Simulation summary

* monoclinic HfO<sub>2</sub>, vacancy–strontium complex (V<sub>O</sub>–Sr<sub>Hf</sub>), charge +1, spin 1/2, on the O site with 3 Hf at a mean 2.08 Å, about C1 symmetry, nucleus: Hf with 7 O at 2.02 to 2.26 Å, 4.19 Å from the atom with the most spin: HSE06 (remark: this charge is never the stable one; the isotropic part lacks core polarization) ¹⁷⁷Hf principal hyperfine coupling constant (smallest in magnitude) 0.73 MHz, principal component of A(¹⁷⁷Hf) with the second-largest magnitude 0.91 MHz, ¹⁷⁷Hf principal hyperfine coupling constant (largest in magnitude) 4.22 MHz
* ZnInGaO4 (R3m), Ta on Ga's site, ordered model, charge +2, no free-carrier scattering, 1e20 defects/cm³, 300 K, relaxation-time approximation: PBEsol (partly with r²SCAN force constants) + T-matrix and Boltzmann transport (remark: the same calculation in r2SCAN missed its lab check on dopants that give free carriers; the defect's scattering is probably a little low; the real, disordered material conducts heat much less well) phonon mean free path at 50% cumulative thermal conductivity 200 nm
* surface-hydroxylated α-Al<sub>2</sub>O<sub>3</sub>(0001) with bridge-bonded OH at an areal density of 15.3 nm⁻², loss peak (mostly the antisymmetric C-H stretch of CH3 bonded to Si) in the infrared difference spectrum (after less before, reacting groups only, field normal to the surface, 20 cm-1 line width) of the step O-SiMe3* + AlMe3 → O-AlMe2* + SiMe4 (earlier: SiMe3(NMe2) binds at O-H and loses NMe2 as HNMe2), simulation cell of 1.4 nm²: r²SCAN+rVV10 (remark: such values missed their lab check in r2SCAN+rVV10; the product may have lower forms) harmonic normal-mode frequency 3083 cm^-1
* amorphous LaAlO3, reaction La-O + HBr → La-Br + H-O of one molecule with one La-O bond, lowest found in a search over such bonds: r²SCAN on r²SCAN+rVV10 geometries (remark: the same calculation in r2SCAN+rVV10 missed its lab check on reaction energies; a learned potential made the glass; the search is unsure in glasses with a metal; the attacked bond doesn't fully break) energy of reaction from the separated gas molecule and glass, negative when energetically favored -0.87 eV
* bare Rh(111), band of the rock of CH3 bonded to C (mixed with the twist of CH2 bonded to C and Zn; the 3rd highest in wavenumber of 4 such; 3 modes per cell) at the reacting site after the step ZnEt2 → ZnEt* + Et*, 1.0 nm² cell: r²SCAN+rVV10 (remark: such values missed their lab check in r2SCAN+rVV10; the product may have lower forms) intensity-weighted mean harmonic frequency 916 cm^-1, harmonic frequency ω of the deuterated analog (D for H) 671 cm^-1
* wurtzite GaN, zinc–cadmium complex (Zn<sub>Ga</sub>–Cd<sub>Ga</sub>), charge 0, spin 1, about C1 symmetry, nucleus: N with 3 Ga at 1.94 to 1.95 Å and 1 Cd at 2.23 Å, 3.57 Å from the atom with the most spin: HSE06 spin-up minus spin-down p occupation in the atom's PAW sphere 0.340 electrons
* Co substituting for Al at the Σ9 (221)[1-10] symmetric tilt grain boundary in CsCl-type RuAl, substituting for Al 2.6 Å from the boundary plane, one solute atom per 0.80 nm²: r2SCAN (remark: not checked against measurements) segregation energy E<sub>seg</sub> (zero: solute substituting in bulk RuAl, negative: bound) -0.01 eV
* otherwise H-covered Si(001)-2×1 with rebonded SB steps, reaction Ge2H6(g) → Ge2H5* + H* (dissociative adsorption) at the two atoms of the upper terrace's last dimer (bare Si and bare Si), 4.73 nm² cell: transition-state theory on r²SCAN+rVV10 (remark: this method missed its lab check on barriers) decadic logarithm of the rate per available site in 1/s, from the gas phase over the barrier, at 1 Torr and 400 °C 2.3, decadic logarithm of the rate per available site in 1/s, from the gas phase over the barrier, at 1 Torr and 600 °C 2.1, decadic logarithm of the rate per available site in 1/s, from the gas phase over the barrier, at 1 Torr and 800 °C 2.0, decadic logarithm of the rate per available site in 1/s, from the gas phase over the barrier, at 1 Torr and 1000 °C 2.0, log10 k<sub>ads</sub>→TS (k in s⁻¹) at 400 °C 11.1, log10 k<sub>ads</sub>→TS (k in s⁻¹) at 600 °C 11.3
* AlN (P63mc), interstitial N at the threading edge (a-type) dislocation, Burgers vector 1/3⟨11-20⟩, line along [0001], glide plane (1-100), core structure: 4 ring, one defect per 10.0 Å of line: HSE06 on r²SCAN geometries (remark: the same calculation in r2SCAN missed its lab check in Si; may include the metastable core's own relaxation) segregation energy to the dislocation for charge state -1, sign chosen so that positive means attraction 5.33 eV, segregation energy to the dislocation for charge state +1, sign chosen so that positive means attraction 3.96 eV, segregation energy to the dislocation for charge state 0, sign chosen so that positive means attraction 4.58 eV
* Si1 Ti1 (#62), nickel-for-silicon substitution: r2SCAN net Bader charge of nickel -1.39 e, atomic magnetic moment of nickel 0 Bohr magnetons, relaxation volume -0.1 Å^3, nearest Ni–Si separation 2.26 Å, nearest Ni–Ti separation 2.54 Å
* aluminum dangling bond with three N neighbours plus an added O atom, near the interface of Si<sub>3</sub>N<sub>4</sub> grown on the polar faces of Al<sub>0.25</sub>Ga<sub>0.75</sub>N, 0.7 Å from interface 1 on the Al<sub>0.25</sub>Ga<sub>0.75</sub>N side, metal-face Al<sub>0.25</sub>Ga<sub>0.75</sub>N(0001) in contact with Si<sub>3</sub>N<sub>4</sub>: HISS (remark: one site in one model; the site was built around H, so may be tight; a lower structure may be missing; the passivant also bonds to other atoms; the defect moves or rebonds away from this site; not checked against measurements) final-minus-initial energy of the passivation reaction, exchanging atoms with molecular O<sub>2</sub>, at E<sub>F</sub> = E<sub>v</sub> + E<sub>g</sub>/2 of Al<sub>0.25</sub>Ga<sub>0.75</sub>N -4.89 eV, passivation reaction energy (negative if exothermic) from H2O, releasing H2 (Fermi level at mid-gap of Al0.25Ga0.75N) -2.13 eV
* amorphous In-Ga-Zn oxide (In:Ga:Zn = 2:1:2), In atom (bonded to 5 O at 2.06 to 2.23 Å), defect-free, quenched sample 6: r2SCAN (remark: such values missed their lab check, which had only other elements; a learned potential made the glass) nuclear quadrupole interaction constant C_Q(¹¹⁵In) -253 MHz, η<sub>Q</sub> 0.51
* CH<sub>3</sub>C(O)CHC(CH<sub>2</sub>)O ligand transfer from adsorbed Pt(CH<sub>3</sub>C(O)CHC(CH<sub>2</sub>)O)(acac) to the Pt(111) surface leaving adsorbed Pt(acac), acac: acetylacetonate: optB88-vdW//rev-vdW-DF2 (remark: this method puts whole depositions too far uphill) Δ<sub>r</sub>E for separately adsorbed species 0.58 eV
* beta-Si<sub>3</sub>N<sub>4</sub>, phosphorus–magnesium complex (P<sub>Si</sub>–Mg<sub>Si</sub>), charge 0, spin 1/2, about C1 symmetry, nucleus: N with 1 P at 1.69 Å and 2 Si at 1.78 Å, 2.9 Å from the atom with the most spin: HSE06 spin-up minus spin-down p occupation in the atom's PAW sphere 0.031 electrons
* Hf<sub>0.5</sub>Zr<sub>0.5</sub>O<sub>2</sub> in the antipolar orthorhombic phase, space group Pbca (No. 61), coherent with the (101) plane of the polar phase at +3% biaxial strain, in its own most stable orientation, one SQS supercell (Hf<sub>16</sub>Zr<sub>16</sub>O<sub>64</sub>): HSE06 on r²SCAN+rVV10 geometries (remark: not checked against measurements) ΔE vs. polar Pca21 film 4.4 meV per formula unit
* N<sub>2</sub>O on Ru(0001) with 2.9 TMM nm⁻² preadsorbed, 1.02 nm² cell, tmm: trimethylenemethane: RPBE//rev-vdW-DF2 (remark: the same calculation in rev-vdW-DF2 missed its lab check on clean surfaces) E<sub>ads</sub> (negative if bound) 0.49 eV
* Ti (P63/mmc), free-standing 0.44 nm diameter [0001] nanowire, 4 atoms per repeat, 300 K, current along the wire: RPBE on rescaled r²SCAN geometries (remark: not checked against measurements; a lower magnetic state may have been missed; another spin state competes) Sharvin conductance 1.47 G₀, area-specific ballistic conductance G<sub>bal</sub>/A 0.748 ×10¹⁵ S/m², ballistic G/A as a fraction of the bulk value 1.08, conductivity relative to bulk at the same constant relaxation time 1.31, relative contribution of the majority spin channel to the total ballistic conductance 68 %
* amorphous ternary oxide containing indium and zinc in a mole ratio of 1 to 5, O atom (neighbours Zn at 1.97 Å (which has 4 O), Zn at 2.01 Å (4 O), In at 2.11 Å (5 O), In at 2.22 Å (5 O)), pristine, quenched model 3, 1 eV broadening, energies calibrated against the measured ZnO peak: r²SCAN with half a core hole (remark: not checked against measurements; a learned potential made the glass) oxygen K-edge photoabsorption cross section at peak 1 of 3 0.88 Mb, O K-edge XAS intensity at the top of peak 2 of 3 (as a cross section) 1.02 Mb, σ<sub>peak</sub> (O K-edge XAS, peak 3 of 3) 0.56 Mb
* Si2 Ta1 (#180), vacancy-assisted bismuth migration, replacing silicon, with a silicon-site vacancy as its partner: RPBE on r²SCAN geometries (remark: not checked against measurements; activation energies built on it missed their lab check) migration energy along [001] 1.41 eV, upper bound on the 3D migration barrier 1.47 eV, energy of the highest solute–vacancy exchange transition state above the lowest-energy solute–vacancy pair 0.49 eV
* Ga1 P1 (#216), In substituting for Ga at the P core of a 90° Shockley partial, Burgers vector 1/6⟨112⟩, line along ⟨110⟩, glide plane (111), core structure: glide set, with the double-period reconstruction, one defect per 15.4 Å of line: r2SCAN (remark: this method missed its lab check in Si; the core shifts or is rebuilt, so it depends on the defects' spacing; includes the potential of a charged line, which depends on the cell) binding energy to the dislocation (positive = attractive) for a mid-gap Fermi level, charge state -2 at the core and 0 in the bulk 0.72 eV
* α-cristobalite SiO2(101) with 4.9 single silanols per nm², reaction O-SnCl3* + H2O → O-SnCl2(OH)* + HCl (co-reactant's ligand exchange; following O-H* + SnCl4 → O-SnCl3* + HCl; the grafted Sn is bonded to one O of the surface), 1.63 nm² cell: transition-state theory on r²SCAN+rVV10 (remark: this method missed its lab check on barriers; the products lie above the transition state) log10 surface reaction rate constant (s⁻¹, from the adsorbed state, 400 °C) 5.6
* In1 P1 (#186), WZ, [0001] tension, other σ<sub>ij</sub> = 0: r2SCAN smallest Christoffel matrix eigenvalue ρv² over all directions at 15% tensile strain 15.3 GPa
* tetragonal SrTiO<sub>3</sub> (#140), molybdenum-for-titanium substitution, charge +2, atom: O with 1 Mo at 1.90 Å, 1 Ti at 2.08 Å and 4 Sr at 2.71 to 2.92 Å, 1.9 Å from the defect: HSE06 ΔSCF on r²SCAN geometries (remark: such values missed their lab check) O 1s core-level shift relative to the same site in the perfect crystal 0.58 eV, O 1s BE shift referenced to the mean over O sites in the pristine host 0.58 eV
* BN (F-43m), Cr migration by the interstitial mechanism, path: the lowest for long-range travel, charge 0: PBEsol (remark: not checked against measurements) minimum eigenvalue of ΔP<sub>ij</sub> = P<sub>ij</sub>(saddle) − ⟨P<sub>ij</sub>(ground state)⟩, averaged over orientations, P being the elastic dipole tensor (positive for expansion) -30.4 eV, intermediate principal component of the activation elastic dipole, saddle point minus orientation-averaged ground state (positive if it expands the crystal) 2.6 eV, largest principal value of the saddle-point elastic dipole tensor relative to the orientationally averaged ground-state dipole tensor (positive for lattice expansion) 41.7 eV
* Si2 Ti1 (#63), unsupported Ø 1.47 nm nanowire with [100] axial orientation, made, 42 atoms/cell, cell formula Ti<sub>14</sub>Si<sub>28</sub>: r2SCAN (remark: magnetic here, unlike the bulk, perhaps spuriously; functionals differ widely on its moments; its moments gain little, and may vanish with more k-points) largest local magnetic moment on any atom 0.39 Bohr magnetons, min. on-site moment μ<sub>min</sub> (negative if antiparallel to μ<sub>max</sub>) -0.03 Bohr magnetons, Σμ_i over all atoms in the 42-atom cell 0.67 Bohr magnetons
* interstitial O near the Al<sub>2</sub>O<sub>3</sub>/Ga-terminated GaAs(001) interface, 1.0 Å into the amorphous Al2O3 from interface 2, the lower cation-terminated (001) face of GaAs against Al2O3, bonded to 1 Al + 2 Ga at charge +2, bonded to 1 Al + 2 Ga at charge -2, Fermi level at the VBM of GaAs, against O2 molecules: r2SCAN (remark: one site in one model; the defect moves or rebonds away from this site; its depth differs with its charge; not checked against measurements) ΔH<sub>f</sub> (q = +2) -1.57 eV
* held-flat layered hexagonal Zn<sub>0.67</sub>Mg<sub>0.33</sub>O with S on the anion site at 4.17% occupancy, σ = 0, single SQS configuration, Zn<sub>32</sub>Mg<sub>16</sub>O<sub>46</sub>S<sub>2</sub>: r2SCAN (remark: not checked against measurements) cell length a 3.462 Å, c-axis lattice parameter 4.439 Å
* amorphous In-Ga oxide (In:Ga = 1:5), Ga atom (bonded to 5 O at 1.90 to 1.99 Å), defect-free, quenched sample 6: HSE06 on r²SCAN geometries (remark: such values missed their lab check; a learned potential made the glass; the sign means little, as η is near 1) C_Q (e²qQ/h) of ⁷¹Ga -10.9 MHz
* bond-cleaving attack of water, assisted by H<sub>3</sub>PO<sub>4</sub>, on the Si–O bond of the SiON cluster model SiF<sub>3</sub>-OSi(NH<sub>2</sub>)<sub>3</sub> in the aqueous phase, with 3 extra explicit water molecules and 1 M etchant, via an associative route other than the lowest route identified: r²SCAN-D4/SMD//B3LYP-D4 (remark: this method missed its lab check; rough, as a constrained structure stands in for a saddle) activation free energy at 25 °C (largest rise from the reactants or any earlier minimum) 37.8 kJ mol⁻¹
* Tl-substituted 3C-SiC (F-43m, 1.56% of the Si sublattice, dopant concentration 7.6×10²⁰ cm⁻³), periodic charge-neutral doping, pristine r2SCAN lattice constants, SOC not included: LAK on r²SCAN geometries (remark: not checked against measurements; one dopant per cell can't show mixed charge states) free carriers per dopant in the host bands 0.00
* polar orthorhombic ZrO<sub>2</sub> (space group 29) with a cation-site Ce fraction of 12.5%, coherent with the (111) plane of the polar phase at +2% biaxial strain, in its own most stable orientation, one SQS supercell (Zr<sub>28</sub>Ce<sub>4</sub>O<sub>64</sub>): r2SCAN (remark: not checked against measurements) ΔE vs. polar Pca21 film 0.0 meV per formula unit
* ferroelectric LiNbO<sub>3</sub> (#161), silver-for-lithium substitution: HSE06 nearest-neighbor Ag-O distance (charge state +4) 1.97 Å, Ag off-site displacement, q = +4 0.24 Å, nearest-neighbor Ag-O distance (charge state +3) 2.00 Å, Ag off-site displacement, q = +3 0.18 Å, nearest-neighbor Ag-O distance (charge state +2) 2.14 Å, Ag off-site displacement, q = +2 0.11 Å